| formula | space group | system | method | remark | result |
|---|---|---|---|---|---|
| alpha-quartz silica | No. 154 | interstitial O adjacent to Ge substituting for Si, charge -2 | DFT-r2SCAN | - | QTAIM charge of a single Si atom 3.3 Å away from the defect centre 3.24 e; Bader charge on a single O atom at 4.0 Å from the defect centre, the lower of 2 distinct values there -1.63 e; partial charge q from Bader analysis of one O atom 4.0 Å away from the defect center, the higher in signed value of 2 types there -1.50 e |
| p(2×2) asymmetric-dimer reconstruction of clean Si(100) | - | surface Si atom (bonded to 3 Si, and to Al of the adsorbate; 0.2 Å below the adsorbate-free surface's top heavy atom; one of 2 alike) beside reacted AlMe2Cl (split into CH3AlCl (on Si) and CH3 (on Si)), coverage 0.85 per nm² | r2SCAN on r2SCAN+rVV10 geometries | other products may be lower | ground-state QTAIM charge of Si -0.32 e; Bader charge on core-ionised Si, counting the hole's positive charge -1.43 e; range of initial-state Si 2p3/2 core-level shifts among like atoms (max − min) 0.26 eV |
| beta-silicon nitride | - | O substituting for N, charge +1, on the N site with 3 Si at 1.73 Å | DFT-r2SCAN | - | average partial charge from Bader analysis of 3 silicon atoms 1.8 Å away from the defect center 3.09 e; average partial charge from Bader analysis of 9 nitrogen atoms 2.8 Å away from the defect center -2.31 e; average partial charge from Bader analysis of 2 nitrogen atoms 2.9 Å away from the defect center -2.31 e; QTAIM charge of a single Si atom 3.4 Å away from the defect centre 3.09 e |